We ran HSE06 on r2SCAN geometries on a Ga atom (bonded to 5 O; 3.85 Å from the defect) at an O vacancy holding one H (charge +1; as H on metal; the missing O was bonded to 2 In and 2 Ga; nearest metals Ga at 1.9 Å, In at 2.2 Å, Ga at 2.6 Å, In at 2.8 Å and In at 3.5 Å) in InGaZnO4 quenched into the amorphous state at 270 K ps⁻¹ (remark: such values missed their lab check; a learned potential made the glass) and found that its ⁷¹Ga NMR quadrupolar coupling parameter C_Q is 21.0 MHz.